Ca2Ga3Si [Pmm2, no. 25] was studied in r²SCAN, where its reflectivity (450 nm) equals 46 %, its reflectivity (550 nm) equals 49 %, its reflectivity (633 nm) equals 42 % and its reflectivity (650 nm) equals 41 %. CeGdPd2P2 [P-3m1, no. 164] was studied in r²SCAN, where its volume equals 19.8 Å3/atom. Within r²SCAN, RbZn3(CO3)4 [R32, no. 155] is found to have a size of the Zn NMR quadrupolar coupling C_Q of 7.46 MHz and a highest Zn NQR frequency of 2.18 MHz. Within r²SCAN, Ti8RhCu3 [P4/mmm, no. 123] is found to have an unscreened Drude plasma energy of 3.07 eV, a lowest principal unscreened plasma frequency of 1.73 eV, an energy of the lowest plasmon mode of 14.62 eV, a −ε_1/ε_2 at 633 nm of 0.08, a solar absorptance of an opaque sample of 40 % and a luminous transmittance of a 10 nm thick film of 16 %. Within r²SCAN shifted to the HSE06 gap, KInZrF6 [P-31c] is found to have a n_o(589 nm) of 1.61 and a real part of the refractive index for E ∥ c at 589 nm of 1.66. Within r²SCAN, Ti5TaRh2 [I4/mmm, no. 139] is found to have a volume of 15.8 Å3/atom. Within r²SCAN, Mg2CoSi2 [C2/m] is found to have a 3d-projected electron count per Co site in the occupied bands of 8.2, a normalized first moment of the occupied Co 3d projected density of states about E_F of -1.95 eV, a 3p-projected electron count per Si site in the occupied bands of 3.6 and a normalized first moment of the occupied Si 3p projected density of states about E_F of -3.56 eV. Within r²SCAN, La2ZnSi3 [Fmmm, no. 69] is found to have an optical dielectric constant (real part, 633 nm) of 0.74 and an imaginary relative permittivity (2nk) at 633 nm of 13. Sc2Ge5 [Pmmn] was studied in r²SCAN, where its second-order elastic constant C44 equals 59.1 GPa, its second-order elastic constant C55 equals 64.5 GPa and its second-order elastic constant C66 equals 83.6 GPa. Hf4ZrN6 [Cmcm, no. 63] was studied in r²SCAN, where its volume-normalized absorption cross section of a small nanosphere in water (400–700 nm) equals 14 μm²/μm³ and its volume-normalized absorption cross section of a small nanosphere in water (700–1350 nm) equals 14 μm²/μm³. Within r²SCAN+U, Ca2TaVO6 [P-1] is found to have a m*_h,∥c of 1.1 m_0. ReO3Cl [P21/c, no. 14] was studied in r²SCAN+rVV10, where its electron effective mass at 9° from the a axis equals 3.5 m_0, its electron mass parallel to the b-axis equals 5.9 m_0 and its electron effective mass along a direction 9° from the reciprocal axis c* equals 14 m_0.